compound, space group, method, remark, formation energy [eV atom⁻¹], lab value
Cl3NaZn, R-3, r2SCAN meta-GGA, -, -1.6, -
BaH4Pt, Immm, RPA@r2SCAN, -, -0.6, -
Au2Hf3Nb3, R32, DFT (PBEsol), -, -0.3, -
Cs2F4Nb, I4/mmm, HSE06 hybrid DFT, doubtful: this method may have relaxed the cell to another structure than the given one, -2.3, -
AgBaSrZn, R3m, r2SCAN+D3(BJ)-ATM, -, -0.2, -
SSnTe, C2/m, rVV10, -, -0.2, -
ordered In0.5Al0.5Te, Cm, MS1, doubtful: it includes the strain energy of another functional's geometry, -0.4, -
SiGe5O12, P1, r2SCAN meta-GGA, -, -2.0, -
S3TaTeW, P3m1, rVV10, -, -0.8, -
CsRb3As4H4, P1, r2SCAN+D4, -, -0.4, -
Ca2GaGe2Rh6Sn, P-6m2, SevenNet-0 (machine-learned potential), -, -0.7, -
CsI6LaTl2, R3, WC, -, -1.4, -
GaIrRhZn, F-43m, r2SCAN-L, -, -0.5, -
La2AlInO6, R-3, DFT-LDA, doubtful: it includes the strain energy of another functional's geometry, -3.2, -
AuPdPtSn2, P3m1, BLYP, -, -0.3, -
AuIrTe2, R-3m, r2SCAN meta-GGA, doubtful: two programs disagree under PBEsol, -0.2, -
MgGe4Se5, C2/m, DFT (PBEsol), -, -0.4, -
ordered Hg0.25Zn0.75Se0.25Te0.75, Pmm2, SevenNet-l3i5 (machine-learned potential), -, -0.4, -
GeSe6Sn2, C2/m, vdW-DF-cx, -, -0.3, -
C4MoNb7, P3m1, HSE06 hybrid DFT, -, -0.6, -
NbTa2W5, P-4m2, revTPSS, -, -0.1, -
AgScSn2, P4/mmm, r2SCAN+rVV10, doubtful: it includes the strain energy of another functional's geometry, -0.4, -
Pb4CGe3, P-4m2, HSE06 hybrid DFT, -, 0.7, -
CsKSe, R-3m, r2SCAN meta-GGA, -, -1.3, -
CdGaSe2Te2Tl, C2, DFT (PBEsol), -, -0.3, -
Hf2In2N, R-3m, r2SCAN+SOC, -, -0.9, -
Ga2MoTi2, C2/m, r2SCAN meta-GGA, -, -0.3, -
Ag2HfTe4Zn, I-4, HSE06 hybrid DFT, -, -0.5, -
ordered Zr3Sn0.5Si0.5, Pm-3, r2SCAN meta-GGA, -, -0.4, -
tetragonal S2Si, I-42d, DFT (PBEsol), -, -0.7, S2Si (Ibam): formation enthalpy = -250.6 kJ/mol (298 K)
IrO4W, I4_1md, TM, doubtful, -1.3, -
LaO2ScSe2, Aea2, DFT (PBEsol), -, -2.5, -